Q: What does GGA-PBE give for BiNaO₂ in C2/c, No. 15?
A: The net spin moment is 0.00 Bohr magnetons per atom.

Task: estimate the GGA-PBE result for AgBiI₄ (silver tetraiodobismuthate) in Imma, No. 74.
Answer: net spin moment 0.00 Bohr magnetons per atom

Q: What does r2SCAN meta-GGA give for Na₂RbCsH₄ in Cmc2₁, No. 36?
A: The net spin moment is 0.00 Bohr magnetons per atom.

Q: What does r2SCAN+rVV10 give for Cs₂SiH₂Br₄ in P4₂/mnm, No. 136?
A: The net spin moment is 0.00 Bohr magnetons per atom.

Q: What does r2SCAN+U give for V₂BiRbO₆ in P4/mmm, No. 123?
A: The net spin moment is 0.00 Bohr magnetons per atom.

Q: What does GGA-PBE give for AcOI (actinium oxide iodide) in P4/nmm, No. 129?
A: The net spin moment is 0.00 Bohr magnetons per atom.

Q: What does r2SCAN+U give for MnTeO₃ (manganese(II) tellurite) in R3̄, No. 148?
A: The net spin moment is 0.00 Bohr magnetons per atom.

Q: What does r2SCAN+rVV10 give for Zn₈K₃Sb₆As₂ in I4/mmm, No. 139?
A: The net spin moment is 0.00 Bohr magnetons per atom.